Relaxed structures from a DFT study of SiHCl3 adsorbed on Co/Si-terminated CoSi(100) precovered with 2.6 acac per nm²

They can include metastable forms and reference structures, such as a clean host or a free molecule. Learned potentials proposed many of the starting structures, and made any amorphous part.

A slab (C20Cl3Co64H29O8Si65), relaxed in rev-vdW-DF2 with the first 64 atoms held:
189
Lattice="12.4992 0 0 0 12.4992 0 0 0 27.5" pbc="T T F"
Co 0 2.219 6
Co 6.25 2.219 6
Co 3.125 5.344 6
Co 9.374 5.344 6
Co 0 8.469 6
Co 6.25 8.469 6
Co 3.125 11.594 6
Co 9.374 11.594 6
Si 0.983 0 6.055
Si 7.232 0 6.055
Si 4.107 3.125 6.055
Si 10.357 3.125 6.055
Si 0.983 6.25 6.055
Si 7.232 6.25 6.055
Si 4.107 9.374 6.055
Si 10.357 9.374 6.055
Si 4.687 0.58 6.874
Si 10.937 0.58 6.874
Co 2.468 1.562 6.929
Co 8.718 1.562 6.929
Si 1.562 3.704 6.874
Si 7.812 3.704 6.874
Co 5.593 4.687 6.929
Co 11.842 4.687 6.929
Si 4.687 6.829 6.874
Si 10.937 6.829 6.874
Co 2.468 7.812 6.929
Co 8.718 7.812 6.929
Si 1.562 9.954 6.874
Si 7.812 9.954 6.874
Co 5.593 10.937 6.929
Co 11.842 10.937 6.929
Co 4.687 2.468 8.21
Co 10.937 2.468 8.21
Co 1.562 5.593 8.21
Co 7.812 5.593 8.21
Co 4.687 8.718 8.21
Co 10.937 8.718 8.21
Co 1.562 11.842 8.21
Co 7.812 11.842 8.21
Si 0.58 1.562 8.264
Si 6.829 1.562 8.264
Si 3.704 4.687 8.264
Si 9.954 4.687 8.264
Si 0.58 7.812 8.264
Si 6.829 7.812 8.264
Si 3.704 10.937 8.264
Si 9.954 10.937 8.264
Co 5.344 0 9.138
Co 11.594 0 9.138
Si 3.125 0.983 9.084
Si 9.374 0.983 9.084
Co 2.219 3.125 9.138
Co 8.469 3.125 9.138
Si 0 4.107 9.084
Si 6.25 4.107 9.084
Co 5.344 6.25 9.138
Co 11.594 6.25 9.138
Si 3.125 7.232 9.084
Si 9.374 7.232 9.084
Co 2.219 9.374 9.138
Co 8.469 9.374 9.138
Si 0 10.357 9.084
Si 6.25 10.357 9.084
Co 0.005 2.22 10.412
Co 6.27 2.22 10.42
Co 3.141 5.361 10.421
Co 9.387 5.357 10.418
Co 0.013 8.459 10.422
Co 6.244 8.457 10.433
Co 3.143 11.604 10.402
Co 9.398 11.614 10.42
Si 0.987 0.011 10.458
Si 7.241 0.004 10.485
Si 4.105 3.126 10.494
Si 10.348 3.125 10.507
Si 0.978 6.25 10.5
Si 7.234 6.248 10.5
Si 4.101 9.333 10.543
Si 10.355 9.358 10.5
Si 4.71 0.578 11.262
Si 10.951 0.568 11.299
Si 1.568 3.672 11.312
Si 7.825 3.694 11.322
Co 5.6 4.647 11.297
Co 11.839 4.645 11.31
Si 4.699 6.827 11.303
Si 10.935 6.812 11.3
Co 8.732 7.791 11.35
Si 1.57 9.936 11.29
Si 7.844 9.929 11.31
Co 11.846 10.898 11.289
Co 2.493 1.545 11.354
Co 8.737 1.561 11.388
Co 2.491 7.783 11.392
Co 5.609 10.849 11.35
Co 1.593 11.866 12.511
Co 7.865 11.856 12.547
Co 4.726 2.494 12.608
Co 10.971 2.473 12.623
Co 1.576 5.534 12.564
Co 7.85 5.578 12.585
Co 10.986 8.717 12.623
Si 0.584 1.562 12.746
Si 3.686 11.004 12.707
Si 6.849 1.578 12.797
Si 6.886 7.782 12.849
Co 4.712 8.683 12.829
Si 9.986 10.939 12.835
Si 3.71 4.614 12.88
Si 9.968 4.664 12.897
Si 0.62 7.812 12.864
Co 5.353 6.171 13.334
Co 11.621 6.197 13.34
Co 5.392 12.461 13.275
Si 0.11 10.317 13.423
Co 11.658 12.424 13.38
Co 2.168 2.987 13.519
Si 3.19 6.989 13.532
Co 8.518 9.295 13.46
Co 2.241 9.381 13.473
Si 6.41 10.328 13.505
Si 3.323 0.879 13.572
Si 9.566 0.878 13.619
Co 8.403 3.06 13.55
Si 0.061 4.058 13.582
Si 6.296 4.064 13.552
Si 9.481 7.143 13.633
C 4.795 9.158 14.94
O 5.622 10.331 15.029
O 2.827 0.835 15.226
C 1.826 1.823 15.202
C 8.105 1.948 15.243
O 2.734 7.161 15.188
C 3.377 9.492 15.228
H 0.285 0.302 15.272
O 9.175 1.036 15.292
O 8.504 9.814 15.332
H 6.72 0.298 15.388
O 6.204 4.225 15.399
O 9.16 6.967 15.369
C 2.364 8.509 15.359
O 0.125 4.224 15.466
C 2.26 3.175 15.557
C 8.409 3.342 15.606
H 6.519 8.035 15.612
H 3.191 10.485 15.652
C 0.549 1.251 15.789
C 6.88 1.288 15.847
H 5.962 1.881 15.766
H 12.188 1.927 15.758
H 4.978 7.119 15.766
C 5.447 8.11 15.844
H 0.314 8.146 15.932
H 3.265 3.265 15.981
C 1.29 4.099 16.029
C 7.341 4.182 16.035
H 9.388 3.513 16.068
H 11.603 6.102 16.12
C 1.201 8.683 16.296
C 9.946 7.389 16.363
H 0.947 9.746 16.409
C 9.095 9.749 16.441
H 4.677 12.049 16.698
H 0.764 0.977 16.838
H 2.016 5.916 16.789
H 7.106 1.117 16.917
H 7.437 6.11 16.923
C 10.872 6.361 16.906
H 5.352 8.453 16.894
C 9.909 8.655 16.882
H 9.272 11.837 16.864
H 10.343 5.423 17.13
C 1.597 4.974 17.192
C 7.414 5.054 17.24
H 1.465 8.283 17.293
C 8.909 10.923 17.363
H 7.831 11.067 17.534
H 2.346 4.515 17.848
H 6.496 4.913 17.833
H 0.689 5.213 17.756
H 11.407 6.713 17.797
H 10.508 8.83 17.778
H 8.291 4.839 17.86
Si 4.233 12.346 18.067
H 9.413 10.788 18.328
Cl 4.17 1.87 18.429
Cl 2.378 11.556 18.445
Cl 5.556 11.511 19.403

A slab (C20Cl3Co64H29O8Si65), relaxed in rev-vdW-DF2 with the first 64 atoms held:
189
Lattice="12.4992 0 0 0 12.4992 0 0 0 27.5" pbc="T T F"
Co 0 2.219 6
Co 6.25 2.219 6
Co 3.125 5.344 6
Co 9.374 5.344 6
Co 0 8.469 6
Co 6.25 8.469 6
Co 3.125 11.594 6
Co 9.374 11.594 6
Si 0.983 0 6.055
Si 7.232 0 6.055
Si 4.107 3.125 6.055
Si 10.357 3.125 6.055
Si 0.983 6.25 6.055
Si 7.232 6.25 6.055
Si 4.107 9.374 6.055
Si 10.357 9.374 6.055
Si 4.687 0.58 6.874
Si 10.937 0.58 6.874
Co 2.468 1.562 6.929
Co 8.718 1.562 6.929
Si 1.562 3.704 6.874
Si 7.812 3.704 6.874
Co 5.593 4.687 6.929
Co 11.842 4.687 6.929
Si 4.687 6.829 6.874
Si 10.937 6.829 6.874
Co 2.468 7.812 6.929
Co 8.718 7.812 6.929
Si 1.562 9.954 6.874
Si 7.812 9.954 6.874
Co 5.593 10.937 6.929
Co 11.842 10.937 6.929
Co 4.687 2.468 8.21
Co 10.937 2.468 8.21
Co 1.562 5.593 8.21
Co 7.812 5.593 8.21
Co 4.687 8.718 8.21
Co 10.937 8.718 8.21
Co 1.562 11.842 8.21
Co 7.812 11.842 8.21
Si 0.58 1.562 8.264
Si 6.829 1.562 8.264
Si 3.704 4.687 8.264
Si 9.954 4.687 8.264
Si 0.58 7.812 8.264
Si 6.829 7.812 8.264
Si 3.704 10.937 8.264
Si 9.954 10.937 8.264
Co 5.344 0 9.138
Co 11.594 0 9.138
Si 3.125 0.983 9.084
Si 9.374 0.983 9.084
Co 2.219 3.125 9.138
Co 8.469 3.125 9.138
Si 0 4.107 9.084
Si 6.25 4.107 9.084
Co 5.344 6.25 9.138
Co 11.594 6.25 9.138
Si 3.125 7.232 9.084
Si 9.374 7.232 9.084
Co 2.219 9.374 9.138
Co 8.469 9.374 9.138
Si 0 10.357 9.084
Si 6.25 10.357 9.084
Co 0.005 2.22 10.413
Co 6.27 2.219 10.419
Co 3.141 5.361 10.419
Co 9.386 5.356 10.418
Co 0.013 8.46 10.422
Co 6.244 8.458 10.432
Co 3.143 11.604 10.403
Co 9.399 11.615 10.419
Si 0.988 0.011 10.459
Si 7.241 0.004 10.484
Si 4.106 3.125 10.493
Si 10.347 3.124 10.508
Si 7.234 6.247 10.5
Si 0.978 6.252 10.497
Si 4.101 9.335 10.543
Si 10.356 9.358 10.499
Si 4.711 0.576 11.265
Si 10.951 0.569 11.3
Si 1.568 3.673 11.31
Si 7.824 3.694 11.323
Co 5.6 4.647 11.295
Co 11.838 4.644 11.309
Si 4.698 6.828 11.302
Si 10.934 6.812 11.299
Co 8.733 7.79 11.347
Si 1.571 9.936 11.291
Si 7.847 9.927 11.309
Co 11.846 10.898 11.29
Co 2.493 1.547 11.355
Co 8.736 1.561 11.39
Co 2.49 7.784 11.39
Co 5.61 10.849 11.353
Co 1.594 11.867 12.514
Co 7.866 11.853 12.546
Co 4.725 2.492 12.607
Co 10.97 2.473 12.625
Co 1.575 5.537 12.557
Co 7.85 5.579 12.586
Co 10.988 8.718 12.622
Si 0.587 1.565 12.749
Si 3.687 11.005 12.71
Si 6.848 1.575 12.796
Si 6.889 7.78 12.847
Co 4.713 8.679 12.824
Si 9.988 10.94 12.835
Si 3.71 4.618 12.872
Si 9.966 4.663 12.897
Si 0.62 7.814 12.865
Co 5.351 6.172 13.333
Co 11.621 6.197 13.336
Co 5.392 12.459 13.282
Si 0.11 10.32 13.426
Co 11.655 12.427 13.381
Co 2.172 2.996 13.519
Si 6.291 4.064 13.548
Si 3.187 6.989 13.532
Co 8.525 9.288 13.46
Co 2.242 9.382 13.476
Si 6.418 10.323 13.502
Si 3.321 0.879 13.577
Si 9.561 0.878 13.621
Co 8.396 3.06 13.553
Si 0.061 4.061 13.575
Si 9.485 7.143 13.64
C 4.812 9.141 14.935
O 5.643 10.308 15.025
O 2.804 0.837 15.224
C 1.814 1.838 15.197
C 8.078 1.94 15.244
O 2.734 7.158 15.187
C 3.398 9.483 15.223
H 0.267 0.321 15.289
O 9.149 1.028 15.29
O 8.535 9.799 15.332
H 6.681 0.291 15.393
O 0.139 4.249 15.442
O 6.184 4.221 15.394
O 9.186 6.934 15.38
C 2.378 8.507 15.361
C 2.263 3.177 15.578
C 8.386 3.333 15.61
H 6.532 8.013 15.608
H 3.23 10.482 15.643
H 12.166 1.963 15.706
H 4.993 7.089 15.735
C 0.523 1.286 15.779
C 6.849 1.282 15.848
H 5.931 1.875 15.767
C 5.458 8.082 15.831
H 3.27 3.256 15.999
C 1.318 4.144 15.995
C 7.316 4.172 16.038
H 0.331 8.161 15.974
H 9.362 3.501 16.078
H 11.518 5.936 16.219
C 1.228 8.699 16.314
C 9.955 7.357 16.385
C 9.139 9.734 16.434
H 0.974 9.765 16.408
H 0.706 1.057 16.844
H 9.3 11.83 16.832
H 7.071 1.108 16.917
H 7.491 6.091 16.928
H 5.351 8.408 16.885
C 9.942 8.634 16.881
H 1.237 6.055 16.96
C 10.822 6.306 16.988
C 1.614 5.045 17.144
C 7.381 5.041 17.247
H 2.693 5.084 17.341
H 10.225 5.431 17.285
H 1.507 8.32 17.316
C 8.972 10.916 17.352
H 2.195 11.745 17.364
H 7.899 11.047 17.563
H 6.428 4.965 17.791
H 10.534 8.807 17.781
H 8.211 4.773 17.91
H 11.387 6.675 17.853
H 1.111 4.641 18.042
Cl 4.997 11.455 18.065
H 9.514 10.796 18.298
Si 3.103 12.088 18.47
Cl 3.109 1.618 18.777
Cl 2.434 11.171 20.181

A slab (C20Cl3Co64H29O8Si65), relaxed in rev-vdW-DF2 with the first 64 atoms held:
189
Lattice="12.4992 0 0 0 12.4992 0 0 0 27.5" pbc="T T F"
Co 0 2.219 6
Co 6.25 2.219 6
Co 3.125 5.344 6
Co 9.374 5.344 6
Co 0 8.469 6
Co 6.25 8.469 6
Co 3.125 11.594 6
Co 9.374 11.594 6
Si 0.983 0 6.055
Si 7.232 0 6.055
Si 4.107 3.125 6.055
Si 10.357 3.125 6.055
Si 0.983 6.25 6.055
Si 7.232 6.25 6.055
Si 4.107 9.374 6.055
Si 10.357 9.374 6.055
Si 4.687 0.58 6.874
Si 10.937 0.58 6.874
Co 2.468 1.562 6.929
Co 8.718 1.562 6.929
Si 1.562 3.704 6.874
Si 7.812 3.704 6.874
Co 5.593 4.687 6.929
Co 11.842 4.687 6.929
Si 4.687 6.829 6.874
Si 10.937 6.829 6.874
Co 2.468 7.812 6.929
Co 8.718 7.812 6.929
Si 1.562 9.954 6.874
Si 7.812 9.954 6.874
Co 5.593 10.937 6.929
Co 11.842 10.937 6.929
Co 4.687 2.468 8.21
Co 10.937 2.468 8.21
Co 1.562 5.593 8.21
Co 7.812 5.593 8.21
Co 4.687 8.718 8.21
Co 10.937 8.718 8.21
Co 1.562 11.842 8.21
Co 7.812 11.842 8.21
Si 0.58 1.562 8.264
Si 6.829 1.562 8.264
Si 3.704 4.687 8.264
Si 9.954 4.687 8.264
Si 0.58 7.812 8.264
Si 6.829 7.812 8.264
Si 3.704 10.937 8.264
Si 9.954 10.937 8.264
Co 5.344 0 9.138
Co 11.594 0 9.138
Si 3.125 0.983 9.084
Si 9.374 0.983 9.084
Co 2.219 3.125 9.138
Co 8.469 3.125 9.138
Si 0 4.107 9.084
Si 6.25 4.107 9.084
Co 5.344 6.25 9.138
Co 11.594 6.25 9.138
Si 3.125 7.232 9.084
Si 9.374 7.232 9.084
Co 2.219 9.374 9.138
Co 8.469 9.374 9.138
Si 0 10.357 9.084
Si 6.25 10.357 9.084
Co 0.014 2.232 10.422
Co 6.269 2.229 10.419
Co 3.121 5.334 10.432
Co 9.391 5.35 10.428
Co 0.013 8.471 10.405
Co 6.277 8.486 10.423
Co 3.143 11.594 10.412
Co 9.38 11.582 10.425
Si 4.114 3.124 10.489
Si 10.354 3.133 10.486
Si 0.978 6.216 10.541
Si 7.235 6.236 10.5
Si 4.112 9.375 10.481
Si 10.362 9.386 10.467
Si 0.982 12.491 10.483
Si 7.222 12.485 10.502
Si 10.946 0.544 11.31
Si 4.704 0.565 11.316
Co 2.482 1.52 11.284
Co 8.714 1.516 11.297
Si 1.579 3.709 11.29
Si 7.819 3.678 11.307
Co 5.614 4.665 11.35
Si 4.713 6.803 11.308
Si 10.963 6.819 11.297
Co 2.482 7.731 11.35
Co 8.724 7.794 11.33
Si 7.838 9.924 11.34
Si 1.564 9.956 11.263
Co 11.854 10.922 11.337
Co 11.868 4.663 11.381
Co 5.605 10.927 11.376
Co 4.74 8.73 12.545
Co 10.964 8.757 12.547
Co 10.954 2.441 12.555
Co 4.72 2.454 12.57
Co 7.854 5.567 12.627
Co 7.82 11.813 12.624
Co 1.604 11.876 12.598
Si 0.56 7.894 12.723
Si 0.596 1.517 12.783
Si 3.756 4.662 12.825
Co 1.591 5.556 12.823
Si 6.839 7.79 12.803
Si 9.943 10.896 12.808
Si 3.722 10.959 12.784
Si 6.831 1.534 12.896
Si 9.993 4.668 12.856
Co 2.234 3.046 13.319
Co 2.269 9.351 13.264
Si 9.425 0.901 13.423
Co 8.499 3.039 13.376
Si 9.501 7.129 13.414
Si 3.175 0.939 13.54
Si 0.077 3.872 13.514
Co 5.386 6.161 13.456
Co 11.627 6.24 13.48
Si 3.272 7.222 13.519
Co 5.273 12.434 13.543
Co 11.578 12.421 13.481
Si 6.342 3.995 13.62
Co 8.494 9.197 13.562
Si 6.381 10.247 13.624
Si 0.189 10.31 13.622
H 10.578 9.579 14.773
C 1.684 5.986 14.938
O 2.502 7.159 15.046
O 12.128 3.983 15.174
C 0.268 6.312 15.242
C 4.91 11.321 15.234
O 5.966 3.852 15.349
O 5.344 6.641 15.33
O 5.947 10.381 15.287
O 3.083 1.141 15.377
C 11.756 5.328 15.365
H 3.458 9.718 15.377
O 0.354 9.981 15.392
C 5.261 0.204 15.608
H 3.411 4.853 15.586
O 8.405 9.108 15.555
H 1.874 3.928 15.724
H 0.095 7.292 15.7
Cl 12.313 0.351 15.829
C 2.339 4.92 15.819
C 3.661 10.7 15.837
H 2.762 11.32 15.766
H 10.33 2.468 15.864
H 8.282 2.819 15.887
H 9.69 5.005 15.923
C 10.652 9.486 15.857
C 4.214 1.074 16.025
H 6.237 0.335 16.086
C 6.796 4.242 16.32
C 10.599 5.488 16.311
C 11.939 9.651 16.298
C 9.369 9.223 16.382
C 5.902 6.567 16.453
H 10.384 6.554 16.472
Si 10.812 1.413 16.76
C 7.731 3.18 16.782
H 4.331 2.997 16.927
H 2.242 5.239 16.877
C 6.758 5.493 16.875
H 5.935 8.646 16.923
H 3.885 10.509 16.904
Cl 9.303 0.096 17.231
C 4.288 1.94 17.235
H 7.179 2.307 17.159
H 10.852 5.023 17.282
C 5.615 7.703 17.398
H 8.438 3.528 17.546
H 4.523 7.768 17.533
H 0.909 8.887 17.632
C 12.494 9.499 17.677
H 3.361 1.809 17.816
H 7.372 5.664 17.761
C 9.04 9.071 17.842
H 5.154 1.704 17.864
H 7.987 9.326 18.007
H 0.287 10.488 18.069
H 9.191 8.022 18.151
H 6.099 7.576 18.374
H 11.78 9.037 18.367
Cl 11.58 2.175 18.509
H 9.677 9.707 18.469

A slab (C20Cl3Co64H29O8Si65), relaxed in rev-vdW-DF2 with the first 64 atoms held:
189
Lattice="12.4992 0 0 0 12.4992 0 0 0 27.5" pbc="T T F"
Co 0 2.219 6
Co 6.25 2.219 6
Co 3.125 5.344 6
Co 9.374 5.344 6
Co 0 8.469 6
Co 6.25 8.469 6
Co 3.125 11.594 6
Co 9.374 11.594 6
Si 0.983 0 6.055
Si 7.232 0 6.055
Si 4.107 3.125 6.055
Si 10.357 3.125 6.055
Si 0.983 6.25 6.055
Si 7.232 6.25 6.055
Si 4.107 9.374 6.055
Si 10.357 9.374 6.055
Si 4.687 0.58 6.874
Si 10.937 0.58 6.874
Co 2.468 1.562 6.929
Co 8.718 1.562 6.929
Si 1.562 3.704 6.874
Si 7.812 3.704 6.874
Co 5.593 4.687 6.929
Co 11.842 4.687 6.929
Si 4.687 6.829 6.874
Si 10.937 6.829 6.874
Co 2.468 7.812 6.929
Co 8.718 7.812 6.929
Si 1.562 9.954 6.874
Si 7.812 9.954 6.874
Co 5.593 10.937 6.929
Co 11.842 10.937 6.929
Co 4.687 2.468 8.21
Co 10.937 2.468 8.21
Co 1.562 5.593 8.21
Co 7.812 5.593 8.21
Co 4.687 8.718 8.21
Co 10.937 8.718 8.21
Co 1.562 11.842 8.21
Co 7.812 11.842 8.21
Si 0.58 1.562 8.264
Si 6.829 1.562 8.264
Si 3.704 4.687 8.264
Si 9.954 4.687 8.264
Si 0.58 7.812 8.264
Si 6.829 7.812 8.264
Si 3.704 10.937 8.264
Si 9.954 10.937 8.264
Co 5.344 0 9.138
Co 11.594 0 9.138
Si 3.125 0.983 9.084
Si 9.374 0.983 9.084
Co 2.219 3.125 9.138
Co 8.469 3.125 9.138
Si 0 4.107 9.084
Si 6.25 4.107 9.084
Co 5.344 6.25 9.138
Co 11.594 6.25 9.138
Si 3.125 7.232 9.084
Si 9.374 7.232 9.084
Co 2.219 9.374 9.138
Co 8.469 9.374 9.138
Si 0 10.357 9.084
Si 6.25 10.357 9.084
Co 0.004 2.22 10.414
Co 6.27 2.221 10.419
Co 3.14 5.362 10.421
Co 9.388 5.355 10.418
Co 0.013 8.458 10.422
Co 6.243 8.457 10.432
Co 3.142 11.605 10.402
Co 9.4 11.615 10.418
Si 0.987 0.012 10.459
Si 7.241 0.004 10.481
Si 4.105 3.128 10.494
Si 10.348 3.124 10.511
Si 0.978 6.249 10.502
Si 7.234 6.246 10.498
Si 4.1 9.334 10.541
Si 10.356 9.357 10.499
Si 4.711 0.579 11.26
Si 10.952 0.569 11.3
Si 1.568 3.672 11.315
Si 7.824 3.693 11.324
Co 5.599 4.649 11.296
Co 11.84 4.643 11.314
Si 4.697 6.828 11.303
Si 10.937 6.809 11.3
Co 8.734 7.787 11.347
Si 1.569 9.937 11.291
Si 7.845 9.927 11.305
Co 5.608 10.85 11.347
Co 11.845 10.897 11.289
Co 2.492 1.547 11.355
Co 8.738 1.56 11.388
Co 2.489 7.786 11.393
Co 1.592 11.868 12.512
Co 7.866 11.852 12.54
Co 4.728 2.497 12.606
Co 10.97 2.47 12.633
Co 1.577 5.535 12.567
Co 7.85 5.577 12.583
Co 10.987 8.714 12.622
Si 3.687 11.006 12.707
Si 0.586 1.563 12.754
Si 6.848 1.579 12.791
Si 6.884 7.781 12.839
Co 4.711 8.684 12.824
Si 9.987 10.935 12.837
Si 3.712 4.618 12.883
Si 9.967 4.66 12.9
Si 0.62 7.813 12.866
Co 5.35 6.175 13.337
Co 11.623 6.193 13.343
Co 5.397 12.46 13.271
Co 8.519 9.289 13.45
Si 0.108 10.32 13.425
Co 11.653 12.425 13.381
Co 2.175 2.988 13.524
Si 3.188 6.997 13.534
Co 2.241 9.39 13.476
Si 6.412 10.328 13.499
Si 3.329 0.878 13.566
Si 9.555 0.869 13.616
Co 8.398 3.055 13.553
Si 0.067 4.057 13.592
Si 6.295 4.07 13.557
Si 9.482 7.137 13.626
C 4.804 9.159 14.934
O 5.637 10.324 15.023
O 2.851 0.83 15.217
C 1.853 1.816 15.208
C 8.057 1.93 15.236
O 2.729 7.182 15.188
C 3.393 9.507 15.23
H 0.296 0.306 15.275
O 9.108 0.991 15.281
O 8.457 9.779 15.319
H 6.625 0.311 15.378
O 6.215 4.245 15.408
O 9.15 6.966 15.357
C 2.372 8.533 15.365
O 0.143 4.221 15.477
C 2.28 3.167 15.57
C 8.4 3.312 15.612
H 6.521 8.018 15.595
H 5.908 1.909 15.747
H 4.977 7.111 15.747
H 3.23 10.502 15.664
C 0.585 1.239 15.806
C 6.812 1.297 15.835
H 12.235 1.931 15.805
C 5.451 8.1 15.83
H 3.287 3.26 15.99
C 1.315 4.101 16.032
C 7.354 4.182 16.039
H 0.313 8.222 15.96
H 9.384 3.467 16.068
H 11.647 6.213 16.068
C 1.224 8.721 16.32
C 9.921 7.393 16.361
C 8.963 9.7 16.466
H 1.008 9.79 16.459
H 2.162 5.884 16.736
H 0.825 0.941 16.845
H 7.021 1.118 16.906
H 7.424 6.111 16.934
C 10.901 6.395 16.863
H 5.359 8.436 16.883
C 9.811 8.637 16.921
H 8.914 11.779 16.928
H 10.426 5.42 17.044
H 10.373 1.274 17.228
C 1.645 5.004 17.166
C 7.457 5.054 17.242
H 1.489 8.289 17.304
C 8.63 10.828 17.406
H 7.537 10.859 17.54
H 0.741 5.352 17.675
H 8.369 4.865 17.82
H 11.416 6.737 17.77
H 10.377 8.82 17.836
H 2.325 4.517 17.877
H 6.577 4.874 17.881
H 9.116 10.723 18.384
Si 10.502 1.493 18.679
Cl 11.488 3.258 19.043
Cl 8.639 1.607 19.53
Cl 11.556 12.463 19.545
